{"compound": "α-Ga4GeO8", "method": "HSE06", "HSE06 lattice thermal conductivity along the most conductive direction at 300 K [W/(m K)]": 22.15}
{"compound": "Al4PbBaO8", "space_group": "Pm", "system": "temperature: 300", "method": "HSE06", "HSE06 lattice thermal conductivity along the most conductive direction at 300 K [W/(m K)]": 2.47, "directionally averaged lattice thermal conductivity κL of the isotopically pure crystal at 300 K from the HSE06 phonon BTE [W/(m K)]": 2.20, "four-phonon scattering fraction for heat-carrying phonons at 300 K (BTE, HSE06) [%]": 13.8, "MFP below which phonons contribute 50% of κ_lat at 300 K (HSE06, BTE) [nm]": 5.5, "BTE-calculated a-axis lattice thermal conductivity κL at T = 300 K at the HSE06 level [W/(m K)]": 2.12, "b-axis lattice thermal conductivity at 300 K (HSE06, phonon BTE) [W/(m K)]": 2.47}
{"compound": "SrPbLa2Ga2O8", "space_group": "P21", "system": "temperature: 300", "method": "HSE06", "HSE06 lattice thermal conductivity along the most conductive direction at 300 K [W/(m K)]": 1.16, "directionally averaged lattice thermal conductivity κL of the isotopically pure crystal at 300 K from the HSE06 phonon BTE [W/(m K)]": 1.13, "four-phonon scattering fraction for heat-carrying phonons at 300 K (BTE, HSE06) [%]": 12.9, "MFP below which phonons contribute 50% of κ_lat at 300 K (HSE06, BTE) [nm]": 15.5, "BTE-calculated a-axis lattice thermal conductivity κL at T = 300 K at the HSE06 level [W/(m K)]": 1.11, "b-axis lattice thermal conductivity at 300 K (HSE06, phonon BTE) [W/(m K)]": 1.13}
{"compound": "USr3O6", "space_group": "P21/c", "system": "temperature: 300", "method": "HSE06", "HSE06 lattice thermal conductivity along the most conductive direction at 300 K [W/(m K)]": 1.69, "directionally averaged lattice thermal conductivity κL of the isotopically pure crystal at 300 K from the HSE06 phonon BTE [W/(m K)]": 1.64, "four-phonon scattering fraction for heat-carrying phonons at 300 K (BTE, HSE06) [%]": 23.4, "MFP below which phonons contribute 50% of κ_lat at 300 K (HSE06, BTE) [nm]": 11.5, "BTE-calculated a-axis lattice thermal conductivity κL at T = 300 K at the HSE06 level [W/(m K)]": 1.69, "b-axis lattice thermal conductivity at 300 K (HSE06, phonon BTE) [W/(m K)]": 1.64}
{"compound": "GaLaBaO4", "space_group": "P212121", "system": "temperature: 300", "method": "HSE06", "HSE06 lattice thermal conductivity along the most conductive direction at 300 K [W/(m K)]": 1.84, "directionally averaged lattice thermal conductivity κL of the isotopically pure crystal at 300 K from the HSE06 phonon BTE [W/(m K)]": 1.78, "four-phonon scattering fraction for heat-carrying phonons at 300 K (BTE, HSE06) [%]": 8.2, "MFP below which phonons contribute 50% of κ_lat at 300 K (HSE06, BTE) [nm]": 19.4, "BTE-calculated a-axis lattice thermal conductivity κL at T = 300 K at the HSE06 level [W/(m K)]": 1.70, "b-axis lattice thermal conductivity at 300 K (HSE06, phonon BTE) [W/(m K)]": 1.84}
{"compound": "La4BaSi3O13", "space_group": "P21/m", "method": "HSE06", "HSE06 lattice thermal conductivity along the most conductive direction at 300 K [W/(m K)]": 1.61}